Calculated properties

optB88-vdW//rev-vdW-DF2 gives the reaction C2H5* → CH3* + CH2* on Al-terminated D0₂₃-ZrAl3(110) (remark: the same calculation in rev-vdW-DF2 missed its lab check) an energy barrier for the surface reaction from the adsorbed initial state of 1.78 eV.
detailed balance with unit sticking on rev-vdW-DF2 gives CH3CH(CH3)CH(CH3)CH3 adsorbed on Al/Ru-terminated RuAl(110) (remark: this method missed its lab check on binding energies) a log10(k_des/s⁻¹) at 200 °C of 8.4, a log10(k_des/s⁻¹) at 300 °C of 9.8 and a log10(k_des/s⁻¹) at 400 °C of 10.7.
r2SCAN+rVV10//rev-vdW-DF2 gives solid Lu(C12H22NO2)3 (C12H22NO2 has SMILES CCC(C=C([O-])C(C)(C)C)=NCCOC) (hypothetical molecular crystal isostructural with its erbium counterpart, space group P21/c, 4 formula units per primitive cell) (remark: the same calculation in rev-vdW-DF2 missed its lab check on differences between like compounds) a static sublimation energy without vibrational contributions of 200.4 kJ mol⁻¹ and a ΔH_sub(298 K) estimated as ΔE_static − 2RT of 195.5 kJ mol⁻¹.
PBE0-D3(BJ)/SMD//B3LYP-D4 gives the aqueous-phase reaction SiH3-SiH3 + HF2⁻ (Si–Si cleavage, Si cluster model) (with 4 extra explicit water molecules and 1 M etchant, via an associative route) (remark: this method missed its lab check; no saddle was found, so a constrained structure stands in for it) a ΔG(TS2, Si–Si cleavage) vs. separated reactants at 25 °C of 96.2 kJ mol⁻¹.
rev-vdW-DF2 gives AlH(CH3)2 adsorbed on Al/Ir-terminated IrAl(110) precovered with 7.8 CH3 per nm² (1.02 nm² cell) (remark: this method missed its lab check on clean surfaces; an adsorbed state may be short-lived; a bond is so stretched that an adsorbate may be little more than its pieces; it may split as it lands; it binds differently on the clean surface) an adsorption energy penalty vs. the clean surface (positive = weaker binding) of 2.33 eV.
r2SCAN on r2SCAN+rVV10 geometries gives a surface O atom (bonded to Zn and 2 Ga, and to Zr of the adsorbate; 0.5 Å below the adsorbate-free surface's top heavy atom) beside the adsorbed product of the step O-H* + O-Zr(C5H5)(NMe2)2* → (O)2Zr(C5H5)(NMe2)* + HNMe2 (earlier: ZrCp(NMe2)3 binds at O-H and loses NMe2 as HNMe2) on amorphous InGaZnO4 with 6.9 OH per nm² (coverage 0.86 per nm²) (remark: one small patch, and a learned potential made the glass; the surface is metastable, as it has a lower form; the product may have lower forms) an O Bader charge (ground state) of -1.32 e and a final-state partial charge on O from Bader analysis, including the charge of the core hole of -0.82 e.
PBE0-D3(BJ)/SMD//B3LYP-D4 gives Si–Si bond oxidation in Si(SiH3)2F-SiH3 (Si cluster model) by aqueous ClO⁻ (stepwise oxidation mechanism, 3 additional explicit waters, etchant concentration 1 mol/L) (remark: this method missed its lab check; no saddle was found, so a constrained structure stands in for it) a G_rel of the 1st TS (forming Si–O bond, 25 °C, zero at separated reactants) of 39.9 kJ mol⁻¹.
harmonic transition-state theory on r2SCAN+rVV10//rev-vdW-DF2 gives the reaction Al(iPr-amd)Cl* → Al(iPr-amd)* + Cl* on Al/Cu-terminated η2-CuAl(001) (axes b < c < a) (iPr-amd: N,N'-diisopropylacetamidinate) (remark: the same calculation in rev-vdW-DF2 missed its lab check on barriers) a base-10 logarithm of the forward reaction rate constant in s⁻¹ at 200 °C of 2.2, a base-10 logarithm of the forward reaction rate constant in s⁻¹ at 300 °C of 4.4, a base-10 logarithm of the forward reaction rate constant in s⁻¹ at 400 °C of 6.0 and a lg(k_rev/s⁻¹) at 300 °C, site-normalised, unit coverages of 10.0.
ωB97X-D3(BJ) gives the gas-phase insertion B(CH3)3 + SiHCl → CH3B(CH3)SiHClCH3 a molar reaction entropy Δ_rS at T = 298 K and p = 1 bar of -155.2 J/(mol K) and a reaction zero-point energy change ΔE_ZPE of 10.3 kJ mol⁻¹.
rev-vdW-DF2 predicts that a bilayer of α-In2Se3-type Ga2Te3 (fourfold side up) on α-In2Se3-type Ga2Te3 (fourfold side down) midway between AbBcA BcAaB and AbBcA CaBbC stacking (stacking sequence read from the bottom up, capital letters denote anions) (remark: not checked against measurements; rough, as the gap is nearly or fully closed; a layer's own planes slip at some shifts, so it may keep its form only by symmetry; a layer's own planes begin to slip between the stable stackings; sensitive to the choice of valence shells) has an E − E(AbBcA BcAaB) of 14.95 meV per unit cell.
r²SCAN gives an O atom (bonded to 1 In and 2 Ga; to 2 In and 2 Ga without the defect; 1.83 Å from the defect) at an O vacancy (charge +2; the missing O was bonded to 2 In and 2 Ga; nearest metals Ga at 2.2 Å, In at 2.4 Å, In at 2.5 Å, Ga at 3.0 Å and Ga at 3.3 Å) in amorphous In-Ga-Zn oxide (In:Ga:Zn = 2:3:1) (remark: such values missed their lab check; a learned potential made the glass) a ¹⁷O quadrupole coupling C_Q (eQV_zz/h) of 5.39 MHz and an asymmetry parameter of the nuclear quadrupole interaction of 0.48.
r²SCAN predicts that the Al-Co pair (Al on Cu's site and Co on Cu's site) in Cu (Fm-3m) (108-site supercell) (remark: not checked against measurements; a lower filling of the d orbitals may be missing; only an order of magnitude, with no vibrational entropy) has a base-10 logarithm of the mass-action constant for pair formation at 100 °C (dilute solution, concentrations per host atom) of 1.9 and a base-10 logarithm of the mass-action constant for pair formation at 400 °C (dilute solution, concentrations per host atom) of 1.8.
r2SCAN+rVV10 gives titanium-doped Hf0.25Zr0.75O2, monoclinic P21/c polymorph, 6.25% cation-site doping (σ = 0, single SQS configuration, Zr23Hf7Ti2O64) (remark: not checked against measurements) a shortest lattice parameter of the pseudocubic cell of 5.101 Å, a middle pseudocubic lattice parameter of 5.200 Å and a pseudocubic long-axis length of 5.274 Å.
GGA-PBEsol predicts that the band of the Si-O stretch of O bonded to Hf and Si (mixed with the Hf-O stretch of O bonded to Hf and Si; one mode per cell) at the reacting site after the step O-HfBr3* + H2S → O-HfBr2(SH)* + HBr (earlier: HfBr4 binds at O-H and loses Br as HBr) on hydroxylated α-cristobalite SiO2(101) (single silanols, 4.9 OH/nm²) (1.6 nm² per periodic cell) (remark: such values missed their lab check in r2SCAN+rVV10; the product may have lower forms) has a harmonic wavenumber of 1005 1/cm.
PBEsol on HSE06 geometries gives the Au–S complex (Au_Si–S_Si) in silicon-I (charge 0, spin 1/2, about Cs symmetry, nucleus: Au with 3 Si at 2.35 to 2.38 Å and 1 S at 2.77 Å, part of the defect and with the most spin) a spin density integrated over the atom's Voronoi cell of 0.163 electrons.
r2SCAN ΔSCF on r2SCAN+rVV10 geometries gives a C atom (in C4H13N2Si; bonded to 3 H and C; one of 3 alike) of the adsorbed product of the step N-SiH2(NHtBu)* + NH2 → N-SiH(NH2)(NHtBu)* + H (earlier: SiH2(NHtBu)2 binds at N-H and loses NHtBu as tBuNH2) on (0001) face of beta-Si3N4 bearing 6.0 NH2 and 6.0 NH species per square nanometre (coverage = 0.67/nm2) (remark: its lab check passed, but had no case like this; the product may have lower forms) a C 1s BE (vs. E_vac of the adsorbate-free surface, one-point calibration to experiment) of 289.10 eV.
r²SCAN gives an O atom (bonded to 3 In; 2.67 Å from the defect) at interstitial H (charge -1; as H on metal; nearest metals In at 1.7 Å, In at 1.8 Å, In at 2.7 Å, Zn at 3.4 Å and Zn at 3.6 Å) in amorphous In-Zn oxide (In:Zn = 5:1) (remark: not checked against measurements; a learned potential made the glass; usually not the lowest form at this charge; without the cell's charged background, about 0.2 eV higher per unit of positive charge; with the core hole its sign may differ) an initial-state contribution to the O 1s binding energy shift from the average over O atoms in the defect-free film of -0.62 eV and an initial-state ΔBE(O 1s) vs. the same atom without the defect of -0.28 eV.
PBEsol on rescaled r2SCAN geometries gives nitrogen trapped by the aluminum vacancy in Ti2AlC (P6_3/mmc) (N coordination: 2 Al + 2 Ti, incl. E_f(V_Al) vs. elemental Al, N source: NH3, H2 released) (remark: not checked against measurements) a solution energy without ZPE correction of 2.71 eV and an E_sol incl. r2SCAN ZPE of 2.28 eV.
HSE06 on r2SCAN geometries gives a Ga atom (neighbours O at 1.81, 1.84, 1.85 and 1.85 Å; nearest metal In at 3.07 Å; 2.44 Å from the defect) at interstitial H (charge +1; as a hydroxyl; nearest metals Ga at 2.4 Å, In at 2.8 Å, Ga at 2.8 Å, In at 3.0 Å and Ga at 3.1 Å) in amorphous In-Ga oxide (In:Ga = 1:2) (remark: such values missed their lab check; a learned potential made the glass) a gallium-71 quadrupolar coupling C_Q of -13.9 MHz and an asymmetry parameter of the nuclear quadrupole interaction of 0.69.
ωB97M-V/C-PCM//B3LYP-D4 gives the aqueous cleavage of the Ge-H bond of GeH2(SiH3)-H (a cluster model of SiGe) by HF2⁻ with NH4⁺ (3 further explicit waters, etchant at 1 mol/L, its parts already together, direct path with no adduct) (remark: this method missed its lab check) a Gibbs free energy of the reactant complex relative to the separated reactants at 25 °C of 38.0 kJ mol⁻¹, a Gibbs free energy of activation for Ge–F bond formation, Ge–H bond cleavage and H transfer at 25 °C relative to the separated reactants of 134.2 kJ mol⁻¹ and a Gibbs free energy change from the separated reactants to the product complex at 25 °C of 21.6 kJ mol⁻¹.
DD-RSH-CAM gives Ag on In's site in zinc-blende InSb (F-43m) (remark: a further charge may be stable; this method missed its lab check) an upper limit of the stable charge-state range of 0.00 e.
r²SCAN gives an Al substitutional (Al_Ge) in diamond-cubic germanium (at the measured lattice, charge -1, Td symmetry, local vibrational mode: the only one, 3-fold degenerate) a harmonic wavenumber of 378 1/cm and a harmonic frequency calculated in the 64-atom host supercell with one k-point of 384 1/cm.
TASK on r2SCAN geometries predicts that SiGe (F-43m) with 6.25% of the Si atoms replaced by S (1.5×10²¹ cm⁻³) (ordered alloy, periodic neutral dopants on -43m-symmetry sites, pristine r2SCAN cell, no SOC) (remark: not checked against measurements; another form is close in energy, and other methods may prefer it; its carriers are neither clearly free nor bound) has a theoretical average in-gap impurity band energy relative to the VBM of 1.04 eV, a theoretical lowest energy of the dopant-induced band in the gap, referenced to the top of the valence band of 0.51 eV, a theoretical in-gap impurity band top (VBM = 0) of 1.24 eV, a proportion of in-gap impurity band states occupied by electrons of 98 %, a degree of localisation on S of the impurity band in the gap of 14 % and a weight of the in-gap impurity band on the neighbors of S of 44 %.
HSE gives a Fe interstitial (Fe_i) in o-hafnia (Pca2_1) (atoms exchanged with reservoirs of the pure elements) (remark: a lower state may be missing; a hybrid suits this metal reservoir poorly; not checked against measurements) an energy of defect formation with the Fermi level at the gap centre of 3.12 eV, a favoured charge state with the Fermi energy at the middle of the band gap of 2 e, a formation energy at the VBM for charge state +4 of -5.99 eV, a formation energy at the VBM for charge state +3 of -5.00 eV, a formation energy at the VBM for charge state +2 of -2.97 eV and a formation energy at the VBM for charge state +1 of 0.24 eV.
r²SCAN predicts that an O atom (bonded to 2 Ga and 2 Zn; 2.84 Å from the defect) at an O vacancy holding one H (charge +1; as H on metal; the missing O was bonded to 1 In and 2 Ga; nearest metals Ga at 1.9 Å, In at 2.1 Å, Ga at 2.4 Å, Zn at 2.8 Å and In at 3.6 Å) in amorphous In-Ga-Zn-O (In:Ga:Zn = 1:2:1) (remark: such values missed their lab check; a learned potential made the glass) has a ¹⁷O quadrupole coupling C_Q (eQV_zz/h) of -1.39 MHz and an asymmetry parameter of the nuclear quadrupole interaction of 0.78.
r²SCAN gives an O atom (bonded to 1 Ga and 3 Zn; 3.20 Å from the defect) at an O vacancy (charge 0; the missing O was bonded to 1 Ga and 3 Zn; nearest metals Ga at 1.4 Å, Zn at 1.6 Å, Zn at 2.2 Å, Zn at 2.3 Å and Zn at 3.2 Å) in amorphous Ga-Zn oxide (Ga:Zn = 1:2) (remark: such values missed their lab check; a learned potential made the glass; the sign means little, as η is near 1) a ¹⁷O quadrupole coupling C_Q (eQV_zz/h) of -2.29 MHz and an asymmetry parameter of the nuclear quadrupole interaction of 0.99.
optB86b-vdW on r2SCAN geometries gives germanium impurity atoms dissolved in iridium monosilicide (Pnma) (chemical-potential range limited by precipitation of the pure elements or by vacancies forming spontaneously, without other compounds as competing phases) (remark: the same calculation in r2SCAN missed its lab check) an Ir-rich equilibrium activation enthalpy of diffusion via V_Si, with its most stable site as the zero of energy of 3.37 eV and a Q (V_Si mechanism, equilibrium, Si-rich, from the most stable site) of 4.84 eV.
LDA predicts that polar orthorhombic (Pca21) ZrO2 with Ga on 6.25% of the cation sites and compensating vacancies on 1.56% of the O sites ((001) film at +1% biaxial strain, one quasi-random Zr30Ga2O63 cell, uniform polarization reversal with oxygen crossing the cation planes, through Pbcm) (remark: not checked against measurements) has a ferroelectric switching energy barrier of 128.8 meV per formula unit, a relative energy of the reversed state (initial state = 0, dopants not redistributed) of 8.7 meV per formula unit and a P_sp (half the switching charge along c) of 71.3 μC/cm2.
transition-state theory on RPBE//r2SCAN+rVV10 gives the reaction O-H* + O-TiI3* → (O)2TiI2* + HI (later ligand exchange; following O-H* + TiI4 → O-TiI3* + HI; the grafted Ti is bonded to one O and one OH of the surface) on hydroxylated anatase TiO2(001), OH_t density = 4.7 nm⁻² (t = terminal) (in-plane supercell area 1.28 nm²) (remark: r2SCAN+rVV10 missed its lab check on barriers) a log k (base 10, s⁻¹), 100 °C of 10.1, a log k (base 10, s⁻¹), 200 °C of 10.5, a log k (base 10, s⁻¹), 300 °C of 10.8 and a log k (base 10, s⁻¹), 400 °C of 11.0.
RPBE//rev-vdW-DF2 gives carbon adatom on the (100) surface of iridium (remark: the same calculation in rev-vdW-DF2 missed its lab check) a formation energy referenced to gas-phase CH4 and H2 of 1.21 eV.
HSE06 ΔSCF on r2SCAN+rVV10 geometries gives an F atom (bonded to Cl; accepting an H bond from O; one of 3 alike) of intact adsorbed ClF3 on OH/H-terminated Si0.5Ge0.5(100) (OH on Si and H on Ge of each dimer, alternating sides along the row) (coverage = 0.82/nm2) (remark: one random arrangement of the alloy; at best metastable, as a reacted form is lower; less sure, as electrons probably drifted into a level that the hole pulls down) a F 1s BE (vs. E_vac of the adsorbate-free surface, one-point calibration to experiment) of 688.21 eV.
HSE gives Si on Ga's site next to a vacancy of P in zinc-blende GaP (F-43m) (charge -1, spin 1/2, about C1 symmetry, nucleus: Ga with 3 P at 2.39 to 2.41 Å, with the most spin) (remark: a lower, rearranged state exists) a spin density integrated over the atom's Voronoi cell of 0.399 electrons, a PAW-sphere s spin population of the atom of 0.148 electrons, an integrated p spin density inside the atomic PAW sphere of 0.179 electrons and an atomic d spin population ρ_d (PAW sphere) of -0.002 electrons.